Calculations on Ge substituting for Zn (site 1 of 2) in Zn3Ta2O8 (C2/c) (1 in 6) with HSE yield an a of 9.108 Å, a cell length b of 8.425 Å, a c-axis length of 9.445 Å, an average nearest-neighbor distance at the 4-coordinate dopant site of 2.140 Å and a change in cell volume per atom of 3.122 %. With r²SCAN, we obtain for a Cu(Au) center in MnPd₉Au₂ (#123) (1 out of 4) an a of 3.912 Å, a c-axis length of 11.84 Å, an average nearest-neighbor distance at the 12-coordinate dopant site of 2.754 Å and a change in cell volume per atom of -1.452 %. With r²SCAN, we obtain for a Bi(Se) center (site 2 of 2) in Cu₂CdSnSSe₃ (#8) (1 out of 12) an a of 8.147 Å, a cell length b of 8.263 Å, a c-axis length of 7.014 Å, an average nearest-neighbor distance at the 4-coordinate dopant site of 2.727 Å and a change in cell volume per atom of 1.827 %. Calculations on Ca₂LaNbO₆ (#146) with HSE yield an a of 5.759 Å and a c-axis length of 14.99 Å. With r²SCAN, we obtain for Hf substituting for Nb in Nb2Ge (I4/mcm) (1 in 16) an a of 6.216 Å, a c-axis length of 5.324 Å, an average nearest-neighbor distance at the 15-coordinate dopant site of 3.100 Å and a change in cell volume per atom of 0.675 %. Calculations on a Lu(Hf) center (site 1 of 2) in Hf₄ZrS₁₀ (#164) (1 out of 12) with r2SCAN+D3(BJ) yield an a of 3.651 Å, a c-axis length of 29.06 Å, an average nearest-neighbor distance at the 6-coordinate dopant site of 2.627 Å and a change in cell volume per atom of -0.250 %. With r²SCAN, we obtain for a Ge(Si) center (site 1 of 3) in Sr₂Pt₃GaSi₄ (#21) (1 out of 12) an a of 6.050 Å, a cell length b of 6.073 Å, a c-axis length of 10.14 Å, an average nearest-neighbor distance at the 4-coordinate dopant site of 2.515 Å and a change in cell volume per atom of 0.618 %. With r²SCAN, we obtain for Sc₃Zr₃MnSb₂ (#189) an a of 7.678 Å, a c-axis length of 3.991 Å, a ρ of 5.761 g/cm^3, an average nearest-neighbor distance of 2.885 Å and an average distance d_avg from Sb to the 9 nearest atoms of 3.060 Å. With r²SCAN, we obtain for WTi₃O₈ (#10) an a of 4.673 Å, a cell length b of 2.923 Å and a c-axis length of 9.342 Å. With r²SCAN, we obtain for a Cl(S) center in AgCuHgGeS₄ (#82) (1 out of 16) an a of 5.751 Å, a c-axis length of 10.62 Å, an average nearest-neighbor distance at the 4-coordinate dopant site of 2.854 Å and a change in cell volume per atom of 2.444 %. Calculations on a Pd(Ti) center in titanium disulfide (TiS₂) (#141) (1 out of 8) with r²SCAN yield an a of 6.947 Å, a c-axis length of 9.779 Å, an average nearest-neighbor distance at the 6-coordinate dopant site of 2.411 Å and a change in cell volume per atom of 0.090 %. Calculations on ZrWMoN₂ (#9) with r²SCAN yield an a of 8.886 Å, a cell length b of 5.250 Å, a c-axis length of 5.994 Å, a ρ of 10.84 g/cm^3, an average nearest-neighbor distance of 2.096 Å and an interaxial angle β in the conventional cell of 119.0 deg.